SnGeC14 [P-4m2]; LDA; hole effective mass (harmonic mean over directions): 0.366 m₀
LiSrNiF6 [P-31c]; PBE+U; highest spin moment of any atom: 2.340 Bohr magnetons
ordered Ge0.75Si0.25S2 [R-3m]; PET-OMAD-S (machine-learned potential); lowest optical-branch frequency at the BZ center (negative for an imaginary mode): 95.43 1/cm
Ge2BiGaTe5 [P3m1], uniaxially strained by +2% along [1-100]; r2SCAN+rVV10 (remark: doubtful: the cells may differ in a second way, such as a distortion that only some of them made, so their differences needn't come from the stated change); ⟨d_NN⟩: 2.841 Å; minimum first-shell distance around Ga: 2.722 Å; longest Ga bond length in the first coordination shell: 3.589 Å; average transverse strain: -0.434 %
NaSH [P4/nmm]; LDA; E_form: -0.8 eV per atom [experiment: NaSH (trigonal, R-3m): formation enthalpy = -236 kJ/mol, or -0.815 eV/atom (298 K)]
SnP [P-3m1]; r2SCAN (remark: doubtful: it includes the strain energy of another functional's geometry); E_form: 0.0 eV per atom
orthorhombic SrZrO3 [Pnma], +2.25% equibiaxial strain in (001), other strain components zero; SevenNet-l3i5+D3(BJ) (machine-learned potential); strain energy: 14.83 meV atom⁻¹; average in-plane stress (tensile positive): 7.189 GPa
La2O2Se [P-3m1], -3% biaxial strain in the (0001) plane, other dimensions held; PET-OMat-S (machine-learned potential) (remark: without LO-TO splitting); ω_max(Γ): 385 1/cm
ordered Mg0.5Cd0.25Zn0.25O [P4/mmm]; HSE03; calculated minimum direct band gap: 3.744 eV
TiSi2O6 [C222]; PBEsol; average volume per atom: 16 Å³/atom
HfPd2NiSi4 [Pm]; PET-OMat-S (machine-learned potential); arithmetic mean of the Voigt and Reuss shear moduli: 42.00 GPa; E_VRH: 114.2 GPa; Hill-averaged Poisson ratio: 0.359; longitudinal sound velocity v_l (polycrystalline): 4.976 km s⁻¹; speed of sound (shear waves, polycrystal): 2.335 km s⁻¹; Debye temperature Θ_D from the average sound velocity: 316.2 K
Ga2AlBi3 [P-3m1]; PBEsol; E_form: 0.1 eV per atom